Simulation summary

| compound | space group | system | functional | remark | result |
|---|---|---|---|---|---|
| InGaZnO4 | P2/m | Sn on In's site next to a vacancy of Ga, Ga and Zn ordered in rows, charge -2, on the In site with 6 O at 2.17 to 2.23 Å, atom: O with 1 Sn at 2.03 Å and 2 In at 2.13 Å, 2.0 Å from the defect | PBEsol ΔSCF on r2SCAN geometries | such values missed their lab check | core-level O 1s binding-energy shift (relative to the same site in the perfect crystal) -1.03 eV; core-level O 1s binding-energy shift (relative to the mean over O's sites in the perfect crystal) -1.16 eV |
| amorphous In-Ga oxide (In:Ga = 1:1) | - | O atom (neighbours Ga at 1.84 Å (which has 4 O), Ga at 2.01 Å (5 O), In at 2.08 Å (6 O); 2.77 Å from the defect) at an O vacancy (charge +2; the missing O was bonded to 2 In and 1 Ga; nearest metals In at 2.1 Å, In at 2.4 Å, Ga at 2.6 Å, Ga at 3.6 Å and In at 3.7 Å) | HSE06 ΔSCF on r2SCAN geometries | not checked against measurements; a learned potential made the glass; includes a lasting rearrangement of the glass; without the cell's charged background, about 0.2 eV higher per unit of positive charge | core-level O 1s binding-energy shift (relative to its element's mean in the defect-free film) -0.64 eV |
| HfZrO₄ | #7 | F incorporated on the O sublattice, polar orthorhombic phase, Hf and Zr in alternate (001) planes, charge +1, on the O site with 2 Hf at 2.04 to 2.13 Å and 1 Zr at 2.17 Å, atom: O with 2 Hf at 2.11 to 2.14 Å and 2 Zr at 2.17 to 2.30 Å, 4.2 Å from the defect | r2SCAN ΔSCF | such values missed their lab check | core-level O 1s binding-energy shift (relative to the same site in the perfect crystal) 0.37 eV; core-level O 1s binding-energy shift (relative to the mean over O's sites in the perfect crystal) 0.58 eV; initial-state part of the O 1s shift (relative to the same site in the perfect crystal) 0.33 eV; final-state (screening) part of the O 1s shift (relative to the same site in the perfect crystal) 0.04 eV |
| amorphous 1:1:4 indium-gallium-zinc oxide | - | O atom (neighbours Zn at 1.91 Å (which has 4 O), Zn at 1.98 Å (4 O), Zn at 1.99 Å (4 O); 3.39 Å from the defect) at an O vacancy holding one H (charge -1; as H on metal; the missing O was bonded to 1 In and 2 Zn; nearest metals Zn at 1.9 Å, Zn at 1.9 Å, In at 2.5 Å, Zn at 3.0 Å and Ga at 3.1 Å) | LAK ΔSCF on r2SCAN geometries | not checked against measurements; a learned potential made the glass; metals trap two of the electrons, and in HSE06 such forms are almost never as stable as charge +1; includes a lasting rearrangement of the glass; without the cell's charged background, about 0.2 eV higher per unit of positive charge | core-level O 1s binding-energy shift (relative to its element's mean in the defect-free film) -0.84 eV |
| amorphous In-Zn-O with In:Zn = 1:1 | - | O atom (neighbours In at 2.15 Å (which has 5 O), In at 2.25 Å (6 O), In at 2.30 Å (5 O), In at 2.44 Å (6 O); 2.31 Å from the defect) at interstitial H (charge -1; as H on metal; nearest metals In at 1.7 Å, In at 1.9 Å, In at 2.7 Å, In at 2.8 Å and In at 3.4 Å) | HSE06 ΔSCF on r2SCAN geometries | not checked against measurements; a learned potential made the glass; usually not the lowest form at this charge; without the cell's charged background, about 0.2 eV higher per unit of positive charge | core-level O 1s binding-energy shift (relative to its element's mean in the defect-free film) -0.18 eV |
| pair of Pt(111) electrodes separated by amorphous SiO₂ | - | O atom (bonded to 2 Si at 1.61 to 1.62 Å with an angle of 169°; 4.9 Å into the amorphous SiO2 from the electrode's outer plane) in a stack | LAK ΔSCF on r2SCAN geometries | atoms' shifts narrowly missed their lab check; one small model of the interface; the stack has a lower, rebuilt form; the shift's zero is unsure by a few tenths of an eV | core-level O 1s binding-energy shift (relative to the mean line 3 to 5.5 Å from the metal in the amorphous SiO2) 0.25 eV |
| Al₀.₂₅Ga₀.₇₅N(0001)–Al₂O₃ interface structure | - | O atom (bonded to 3 Al at 1.75 to 1.83 Å; 2.4 Å from the defect's centre; 1.3 Å into the amorphous Al2O3 from the interface at the N face (000-1) of Al0.25Ga0.75N) at an O vacancy (charge 0; 2.9 Å into the amorphous Al2O3 from the interface at the N face (000-1) of Al0.25Ga0.75N) in a stack | PBEsol ΔSCF on HSE06 geometries | atoms' shifts narrowly missed their lab check; one small model of the interface; the glass has partly ordered | core-level O 1s binding-energy shift (relative to the mean line inside the amorphous Al2O3 without the defect) 0.56 eV; initial-state part of the O 1s shift (relative to the mean line inside the amorphous Al2O3 without the defect) 0.68 eV; final-state (screening) part of the O 1s shift (relative to the mean line inside the amorphous Al2O3 without the defect) -0.12 eV |
| a-HfO₂/a-SiO₂ between TiN(001) electrodes with 1.7 extra O atoms per nm² | - | O atom (bonded to 2 Si at 1.63 to 1.65 Å with an angle of 125°; 3.9 Å into the amorphous SiO2 from the electrode's outer plane) in a stack | LAK ΔSCF on r2SCAN geometries | atoms' shifts narrowly missed their lab check; one small model of the interface; the shift's zero is unsure by a few tenths of an eV; includes this model's interface dipole | core-level O 1s binding-energy shift (relative to the mean line 3 to 5.5 Å from the metal in the amorphous HfO2) 0.88 eV |
| amorphous In-Ga-O with In:Ga = 2:1 | - | O atom (of a hydroxyl; neighbours In at 2.19 Å (which has 6 O), In at 2.23 Å (6 O), In at 2.40 Å (5 O); H at 0.980 Å; 0.98 Å from the defect) at interstitial H (charge +1; as a hydroxyl; nearest metals In at 2.6 Å, In at 2.6 Å, In at 2.9 Å, In at 3.2 Å and Ga at 3.4 Å) | r2SCAN ΔSCF | a learned potential made the glass; without the cell's charged background, about 0.2 eV higher per unit of positive charge | core-level O 1s binding-energy shift (relative to its element's mean in the defect-free film) 1.67 eV |
| crystalline Si(001) with a nitrided SiO₂ overlayer | - | O atom (bonded to 2 Si at 1.63 to 1.64 Å with an angle of 142°; 3.2 Å from the defect's centre; 1.7 Å into the amorphous SiO2 from the interface) at a Si dangling bond (backed by three Si, a model of the Pb1 centre) (charge 0; spin moment 1 μB; 0.6 Å into the Si from the interface) in a stack | HSE06 ΔSCF | atoms' shifts narrowly missed their lab check; one small model of the interface; the mean of any spin-split line | core-level O 1s binding-energy shift (relative to the same atom without the defect) -0.03 eV |
| amorphous 3:1:2 indium-gallium-zinc oxide | - | O atom (neighbours Zn at 1.95 Å (which has 4 O), Zn at 2.15 Å (4 O), In at 2.15 Å (5 O), In at 2.26 Å (5 O); 2.6 Å from the defect) at an O vacancy holding one H (charge +1; as H on metal; the missing O was bonded to 1 In and 3 Zn; nearest metals Zn at 2.0 Å, In at 2.1 Å, Zn at 2.4 Å, Zn at 2.5 Å and Zn at 3.4 Å) | HSE06 ΔSCF on r2SCAN geometries | not checked against measurements; a learned potential made the glass; without the cell's charged background, about 0.2 eV higher per unit of positive charge | core-level O 1s binding-energy shift (relative to its element's mean in the defect-free film) -0.06 eV |
| amorphous SiO₂ surface at a coverage of 4.1 OH per nm² | - | O atom (in C3H9HfNO; bonded to H and Hf) of the adsorbed product of the step (O)2Hf(NEtMe)2* + H2O → (O)2Hf(NEtMe)(OH)* + HNEtMe (earlier: Hf(NEtMe)4 binds at O-H and loses NEtMe as HNEtMe, then the grafted group loses NEtMe as HNEtMe to another O-H), at a coverage of 0.69/nm² | r2SCAN ΔSCF on r2SCAN+rVV10 geometries | not checked against measurements; one small patch, and a learned potential made the glass; the surface is metastable, as it has a lower form; the product may have lower forms | core-level O 1s binding-energy shift (relative to O bonded to 2 H in gaseous H2O) -2.53 eV; initial-state part of the O 1s shift (relative to O bonded to 2 H in gaseous H2O) 0.00 eV; final-state (screening) part of the O 1s shift (relative to O bonded to 2 H in gaseous H2O) -2.53 eV |
| hydroxylated monoclinic HfO2(-111), with 2.3 terminal OH and 2.3 bridging OH per nm² | - | O atom (in C3H5O2; bonded to C, and to Hf of the surface; one of 2 alike) of reacted EtCOOH (split into C3H5O2 (on Hf) and H (on O)), coverage 0.76 per nm² | PBEsol ΔSCF on r2SCAN+rVV10 geometries | not checked against measurements; other products may be lower | core-level O 1s binding-energy shift (relative to O bonded to C in gaseous EtCOOH) -0.99 eV |
| alpha-Al₂O₃ | #167 | oxygen divacancy, charge 0, atom: O with 4 Al at 1.85 to 1.99 Å, 2.5 Å from the defect | r2SCAN ΔSCF | such values missed their lab check | core-level O 1s binding-energy shift (relative to the perfect crystal) -0.18 eV; initial-state part of the O 1s shift (relative to the perfect crystal) 0.10 eV; final-state (screening) part of the O 1s shift (relative to the perfect crystal) -0.28 eV |
| amorphous 1:1:2 indium-gallium-zinc oxide | - | O atom (of a hydroxyl; neighbours Ga at 1.88 Å (which has 4 O), Zn at 1.99 Å (3 O); H at 0.983 Å; 0.98 Å from the defect) at an O vacancy holding two H (charge +2; as one H on metal and a hydroxyl; the missing O was bonded to 2 In and 2 Zn; nearest metals Zn at 1.8 Å, In at 2.1 Å, In at 2.4 Å, Zn at 3.0 Å and Ga at 3.4 Å) | r2SCAN ΔSCF | a learned potential made the glass; without the cell's charged background, about 0.2 eV higher per unit of positive charge | core-level O 1s binding-energy shift (relative to its element's mean in the defect-free film) 1.45 eV |
| amorphous 2:2:1 indium-gallium-zinc oxide | - | O atom (of a hydroxyl; neighbours Ga at 1.96 Å (which has 5 O), In at 2.37 Å (5 O), In at 2.40 Å (6 O); H at 0.976 Å; 0.98 Å from the defect) at interstitial H (charge +1; as a hydroxyl; nearest metals Ga at 2.4 Å, In at 2.6 Å, In at 2.7 Å, In at 3.0 Å and Ga at 3.3 Å) | r2SCAN ΔSCF | a learned potential made the glass; includes a lasting rearrangement of the glass; without the cell's charged background, about 0.2 eV higher per unit of positive charge | core-level O 1s binding-energy shift (relative to its element's mean in the defect-free film) 1.81 eV |
| amorphous In-Zn-O with In:Zn = 1:5 | - | O atom (neighbours Zn at 1.90 Å (which has 4 O), Zn at 1.92 Å (4 O), Zn at 1.96 Å (4 O), In at 2.22 Å (5 O)), melt-quench model no. 1, without defects | LAK ΔSCF on r2SCAN geometries | not checked against measurements; a learned potential made the glass | core-level O 1s binding-energy shift (relative to its element's mean in the defect-free film) 0.66 eV |
| all-amorphous Al₂O₃-on-SiO₂ stack | - | O atom (bonded to 3 Al at 1.75 to 1.81 Å; 1.8 Å into the amorphous Al2O3 from the interface) in a stack | PBEsol ΔSCF on HSE06 geometries | atoms' shifts narrowly missed their lab check; one small model of the interface | core-level O 1s binding-energy shift (relative to the mean line inside the amorphous Al2O3) 0.49 eV; initial-state part of the O 1s shift (relative to the mean line inside the amorphous Al2O3) 0.38 eV; final-state (screening) part of the O 1s shift (relative to the mean line inside the amorphous Al2O3) 0.11 eV |
| amorphous form of Ga₂O₃ | - | O atom (of a hydroxyl; neighbours Ga at 1.96 Å (which has 5 O), Ga at 2.12 Å (4 O); H at 0.967 Å; 0.97 Å from the defect) at interstitial H (charge -1; as a hydroxyl; nearest metals Ga at 2.4 Å, Ga at 2.7 Å, Ga at 3.6 Å, Ga at 3.7 Å and Ga at 3.7 Å) | HSE06 ΔSCF on r2SCAN geometries | a learned potential made the glass; metals trap two of the electrons, and in HSE06 such forms are almost never as stable as charge +1; without the cell's charged background, about 0.2 eV higher per unit of positive charge | core-level O 1s binding-energy shift (relative to its element's mean in the defect-free film) 0.07 eV |
| bare AlN(10-10) | - | O atom (in CH3O; bonded to C, and to Al of the surface) of reacted MeOH (split into CH3O (on Al) and H (on N)), coverage 1.08 per nm² | r2SCAN ΔSCF on r2SCAN+rVV10 geometries | not checked against measurements; other products may be lower | core-level O 1s binding-energy shift (relative to O bonded to H and C in gaseous MeOH) -3.66 eV; initial-state part of the O 1s shift (relative to O bonded to H and C in gaseous MeOH) -1.37 eV; final-state (screening) part of the O 1s shift (relative to O bonded to H and C in gaseous MeOH) -2.29 eV |
| bare monoclinic-phase ZrO₂ (-111) substrate | - | O atom (in ClMoO2; bonded to Mo, and to Zr of the surface; one of 2 alike) of the adsorbed product of the step MoO2Cl2 → MoO2Cl* + Cl*, at a coverage of 0.75/nm² | HSE06 ΔSCF on r2SCAN+rVV10 geometries | not checked against measurements; the product may have lower forms | core-level O 1s binding-energy shift (relative to O bonded to Mo in gaseous MoO2Cl2) -2.09 eV |
| amorphous In-Ga-Zn oxide (In:Ga:Zn = 5:1:6) | - | O atom (neighbours Zn at 1.96 Å (which has 4 O), Zn at 2.02 Å (4 O), In at 2.09 Å (4 O), Zn at 2.10 Å (4 O); 2.3 Å from the defect) at an O vacancy (charge 0; the missing O was bonded to 2 In and 2 Zn; nearest metals Zn at 2.1 Å, In at 2.3 Å, Zn at 2.3 Å, In at 2.5 Å and Zn at 2.9 Å) | LAK ΔSCF on r2SCAN geometries | not checked against measurements; a learned potential made the glass; it may ionize in a larger cell | core-level O 1s binding-energy shift (relative to its element's mean in the defect-free film) 0.07 eV |
| cubic diamond (C) | - | complex of an O substitutional and a Sn substitutional, charge -2, atom: O with 1 C at 1.27 Å and 1 Sn at 1.82 Å, part of the defect | r2SCAN ΔSCF | such values missed their lab check | core-level O 1s binding-energy shift (relative to interstitial O at charge 0) -4.44 eV; initial-state part of the O 1s shift (relative to interstitial O at charge 0) -3.86 eV; final-state (screening) part of the O 1s shift (relative to interstitial O at charge 0) -0.58 eV |
| zircon-type ZrSiO₄ | - | H interstitial, charge -1, atom: O with 1 Si at 1.71 Å and 2 Zr at 2.14 to 2.26 Å, 3.3 Å from the defect | r2SCAN ΔSCF | such values missed their lab check | core-level O 1s binding-energy shift (relative to the perfect crystal) -0.91 eV; initial-state part of the O 1s shift (relative to the perfect crystal) -0.68 eV; final-state (screening) part of the O 1s shift (relative to the perfect crystal) -0.23 eV |
| amorphous In-Ga oxide (In:Ga = 1:2) | - | O atom (neighbours Ga at 1.96 Å (which has 5 O), Ga at 2.02 Å (5 O), In at 2.14 Å (5 O), Ga at 2.24 Å (6 O)), defect-free, quenched sample 1 | r2SCAN ΔSCF | not checked against measurements; a learned potential made the glass | core-level O 1s binding-energy shift (relative to its element's mean in the defect-free film) 0.47 eV |
| HfO2 on Si(001) | - | O atom (bonded to 1 H at 0.96 Å and 3 Hf at 2.13 to 2.64 Å; bonded to the added H; 2.9 Å into the amorphous HfO2 from the interface) at interstitial H (charge +1; 2.2 Å into the amorphous HfO2 from the interface) in a stack | r2SCAN ΔSCF on HSE06 geometries | atoms' shifts narrowly missed their lab check; one small model of the interface | core-level O 1s binding-energy shift (relative to the mean line inside the amorphous HfO2 without the defect) 1.78 eV |
| amorphous HfO2 between TiN(001) electrodes with 5.2 more O per nm² | - | O atom (bonded to 1 Al at 1.76 Å and 2 Hf at 2.03 to 2.08 Å; bonded to the added Al; 4.0 Å into the amorphous HfO2 from the electrode's outer plane) at Al on Hf's site (3.1 Å into the amorphous HfO2 from the electrode's outer plane) in a stack | r2SCAN ΔSCF | atoms' shifts narrowly missed their lab check; one small model of the interface; the stack has a lower, rebuilt form; includes a wider rearrangement of the stack; the shift's zero is unsure by a few tenths of an eV | core-level O 1s binding-energy shift (relative to the mean line 3 to 5.5 Å from the metal in the amorphous HfO2 without the defect) -0.38 eV |
| CoSi₂(111) without adsorbates, its outer trilayer consisting of one Co plane between two Si planes | - | O atom (bonded to H and C) of intact adsorbed HCOOH, at a coverage of 0.91/nm² | RPBE ΔSCF on r2SCAN+rVV10 geometries | not checked against measurements; at best metastable, as a reacted form is lower | core-level O 1s binding-energy shift (relative to O bonded to H and C in gaseous HCOOH, after adding the adsorbate-free surface's work function) -2.30 eV |
| adsorbate-free Ir(111) | - | O atom (in O2; bonded to O, and to 2 Ir of the surface) of reacted O3 (split into O2 (on Ir) and O (on Ir)), at a coverage of 0.98/nm² | RPBE ΔSCF on r2SCAN+rVV10 geometries | not checked against measurements; other products may be lower | core-level O 1s binding-energy shift (relative to O bonded to 2 O in gaseous O3, after adding the adsorbate-free surface's work function) -10.31 eV |
| SiO₂ on (001)-oriented Si₀.₅Ge₀.₅ strained to match the silicon lattice | - | O atom (bonded to 1 H at 0.96 Å and 1 Si at 1.61 Å with an angle of 121°; 5.3 Å into the amorphous SiO2 from the interface) in a stack | HSE06 ΔSCF | atoms' shifts narrowly missed their lab check; one small model of the interface; the alloy is an ordered stand-in | core-level O 1s binding-energy shift (relative to the mean line inside the amorphous SiO2) -0.17 eV |
| SiO₂ on the (0001) and (000-1) surfaces of 4H-SiC | - | O atom (bonded to 3 Si at 1.75 to 1.78 Å; 1.8 Å from the defect's centre; 4.0 Å into the amorphous SiO2 from the interface at the Si face (0001) of 4H-SiC) at a Si dangling bond (backed by three O) (charge +1; 4.3 Å into the amorphous SiO2 from the interface at the Si face (0001) of 4H-SiC) in a stack | PBEsol ΔSCF on HSE06 geometries | atoms' shifts narrowly missed their lab check; one small model of the interface | core-level O 1s binding-energy shift (relative to the same atom without the defect) 2.73 eV; initial-state part of the O 1s shift (relative to the same atom without the defect) 2.93 eV; final-state (screening) part of the O 1s shift (relative to the same atom without the defect) -0.20 eV |
| adsorbate-free Al(111) | - | O atom (in Cl3MoO; bonded to Mo) of the adsorbed product of the step MoOCl4 → MoOCl3* + Cl*, at a coverage of 0.91/nm² | r2SCAN ΔSCF on r2SCAN+rVV10 geometries | not checked against measurements; the product may have lower forms | core-level O 1s binding-energy shift (relative to O bonded to Mo in gaseous MoOCl4, after adding the adsorbate-free surface's work function) -5.07 eV; initial-state part of the O 1s shift (relative to O bonded to Mo in gaseous MoOCl4, after adding the adsorbate-free surface's work function) -2.41 eV; final-state (screening) part of the O 1s shift (relative to O bonded to Mo in gaseous MoOCl4, after adding the adsorbate-free surface's work function) -2.66 eV |